crystal & space group & system & method & remark & defect formation enthalpy ΔHf [eV] \\
\hline
MgPb₂S₂Se & P-3m1, no. 164 & neutral Pb on the S site, 24-atom cell, chemical potentials of the pure elements & HSE06 hybrid DFT & doubtful: it includes the strain energy of another functional's geometry & 3.92 \\
LaCuAuGe₂ & I-4m2, no. 119 & neutral native La interstitial, 25-atom cell, chemical potentials of the pure elements & vdW-DF-cx & doubtful: it includes the strain energy of another functional's geometry & 3.55 \\
CaLaPTe & R3m & neutral La-on-Ca antisite, 28-atom cell, from the pure elements & AM05 & doubtful: it includes the strain energy of another functional's geometry & -0.53 \\
Hf₂V₃Co & R-3m, no. 166 & neutral interstitial N atom, 24-atom cell, chemical potentials of the pure elements & SevenNet-0 (machine-learned potential) & - & -2.23 \\
Sc₆PtBi₂ & P31m, no. 157 & neutral native Sc interstitial, 27-atom cell, chemical potentials of the pure elements & HSE06 hybrid DFT & doubtful: it includes the strain energy of another functional's geometry & 2.68 \\
BaAuSn & Imm2 & neutral Au vacancy, 24-atom cell, from the pure elements & HSE06 hybrid DFT & doubtful: it includes the strain energy of another functional's geometry & 1.32 \\
UFe₈Al₄ & C2/m, no. 12 & neutral Al on the Fe site (site 1 of 2), 26-atom cell, chemical potentials of the pure elements & r2SCAN meta-GGA & doubtful: it includes the strain energy of another functional's geometry & -0.22 \\
LaPd₄Zn & Cmmm, no. 65 & neutral native La interstitial, 36-atom cell, chemical potentials of the pure elements & GGA-PBEsol & - & 1.21 \\